Calculated properties

According to LAK ΔSCF on r2SCAN geometries, an O atom (of a hydroxyl; neighbours In at 2.18 Å (which has 6 O), In at 2.21 Å (5 O), In at 2.24 Å (6 O); H at 0.988 Å; 0.99 Å from the defect) at interstitial H (charge +1; as a hydroxyl; nearest metals In at 2.5 Å, In at 2.6 Å, In at 2.8 Å, In at 2.9 Å and In at 2.9 Å) in amorphous InGaO_x (In/Ga = 3/1) (remark: a learned potential made the glass; without the cell's charged background, about 0.2 eV higher per unit of positive charge) has a XPS chemical shift ΔEb of the O 1s level relative to its mean in the defect-free film of 1.88 eV. At the one-shot HSE06 on r2SCAN+rVV10 orbitals and geometries level, a freestanding AlN thin film with (11-20) orientation and 5 cation layers derived from the wurtzite structure (P63mc) (clean slab) (remark: not checked against measurements; the k-mesh can miss a band edge) shows an Eea relative to the bulk conduction-band edge (mean of both sides) of 1.33 eV. At the rev-vdW-DF2 level, RuOF adsorbed on the Ru(0001) surface precovered with 7.9 × 10^14 O atoms/cm² (supercell area of 1.02 nm²) shows a shortest ruthenium-ruthenium bond from adsorbate to surface of 2.38 Å, a minimum bond length from adsorbed-species oxygen to surface ruthenium of 1.97 Å, a Ru-F bond length of the adsorbed species of 1.85 Å and a Ru-O bond length of the adsorbed species of 1.80 Å. At the r2SCAN+rVV10 level, a free-standing fluorite (Fm-3m) CeO2(111) slab with 5 cation layers (51 Å² surface cell, 1 NH3 added to each of the top and bottom faces) (remark: not checked against measurements) shows a mean QTAIM charge of the cations in cation plane 1 from the surface (top and bottom averaged) of 2.37 e, a mean QTAIM charge of the cations in cation plane 2 from the surface (top and bottom averaged) of 2.39 e and a mean QTAIM charge of the cations in cation plane 3 from the surface (top and bottom averaged) of 2.39 e.